| formula | space group | case | functional | result |
|---|---|---|---|---|
| CuGaHg2Se4 | I-4 | - | r2SCAN+rVV10 | bulk elastic modulus 62 GPa |
| N3Sc2Ti | Immm | - | r²SCAN | bulk elastic modulus 239 GPa |
| Ag2SiTe4Zn | I-4 | - | derived from AMSET without the carriers' screening of phonons (r2SCAN's bands fitted to HSE06's, with spin-orbit coupling), and from the phonons' Boltzmann equation (r2SCAN+rVV10) | peak n-type ZT at 300 K with the calculated lattice thermal conductivity 0.159 |
| Ge2Te3 | C2/m | - | r²SCAN | heat of formation -0.04 eV atom⁻¹ |
| Nd2O4Sr | Fd-3m | - | r²SCAN | BTE-calculated LTC along the a axis at 300 K using r2SCAN 10.70 W/(m K); b-axis κl at T = 300 K obtained by solving the BTE with the r²SCAN functional 10.70 W/(m K); c-axis lattice thermal conductivity at 300 K from the Boltzmann transport equation with r2SCAN 10.70 W/(m K); phonon MFP at 50% of cumulative κL at 300 K from the Boltzmann transport equation with r2SCAN 126.0 nm; average lattice thermal conductivity κL at 300 K without isotope scattering (Boltzmann transport equation, r2SCAN) 10.85 W/(m K); four-phonon scattering rate of heat-carrying phonons normalized to their total rate at 300 K (Boltzmann equation, r2SCAN functional) 4.4 % |
| Ca4STe3 | P4/mmm | - | r²SCAN | high-frequency dielectric constant ε∞ (r2SCAN) 5.64 |
| Cd3Li8 | R-3m | - | anisotropic Eliashberg theory in r2SCAN | anisotropic Eliashberg Tc with the r2SCAN functional (incl. SOC correction, if any) 1.7 K |
| LiAgO | I4/mmm | (001) surface | r²SCAN | surface energy 0.54 J/m2 |
| BaCaAlF7 | P2/c | - | r²SCAN | heat of formation -4.13 eV atom⁻¹ |
| HfPtSi | Pnma | - | r²SCAN | net spin moment 0.00 μB/atom |
| hexagonal PZr | - | - | r2SCAN with the coupling to phonons | Sommerfeld constant from r2SCAN with any spin-orbit coupling correction included 1.92 mJ/(mol K²) |
| Sr2GeO4 | P21/c | - | a fit to the RPA's screening (on r2SCAN's bands) | inverse screening length μ 1.40 Å⁻¹ |